At the SevenNet-l3i5 (machine-learned potential) level, Ba2SrPbSn4O12 (I4/mmm) shows a highest zone-center phonon frequency of the computed cell of 731.5 cm-1.
According to PET-OMAD-S+D3(BJ) (machine-learned potential), TeSe (C2) has a highest zone-center phonon frequency of the computed cell of 187.5 cm-1.
According to PET-OMat-S (machine-learned potential), spinel Ti2CuS4 has a highest zone-center phonon frequency of the computed cell of 391.9 cm-1.
According to DFT (PBEsol), K2BrCl (P4/mmm) has a highest zone-center phonon frequency of the computed cell of 141.2 cm-1 and a formation energy referenced to the Pm-3m phases of KCl and KBr of 9.256 meV atom⁻¹.
According to DFT (PBEsol), Ti2GeO6 (C2) has a highest zone-center phonon frequency of the computed cell of 953.0 cm-1 and a formation energy referenced to the P3121 phases of GeO2 and TiO2 of 1.108 meV atom⁻¹.
According to DFT (PBEsol), GeO2 (P63/mmc) has a highest zone-center phonon frequency of the computed cell of 1086 cm-1.
According to DFT (PBEsol), MoTiNa2O6 (R3) has a highest zone-center phonon frequency of the computed cell of 900.2 cm-1.
At the DFT (PBE) level, rock-salt PbSe (Fm-3m) shows a highest zone-center phonon frequency of the computed cell of 80.69 cm-1.
According to DFT-LDA, LuLaN2 (P4/mmm) has a highest zone-center phonon frequency of the computed cell of 432.4 cm-1.
According to PET-MAD-S 1.6 (machine-learned potential), CdZnTeSe (Pmm2) has a highest zone-center phonon frequency of the computed cell of 186.8 cm-1 and a formation energy referenced to the P-4m2 phases of Cd2TeSe and Zn2TeSe of 11.44 meV atom⁻¹.
According to MACE-MPA-0 (machine-learned potential), Sn2ZrTiO6 (I4mm) (remark: doubtful: it relaxed to a cell whose proportions differ from the given one's by over 8%) has a highest zone-center phonon frequency of the computed cell of 807.7 cm-1.
At the PET-OMAD-S (machine-learned potential) level, SnRbCsI4Br2 (I-4m2) shows a highest zone-center phonon frequency of the computed cell of 195.9 cm-1.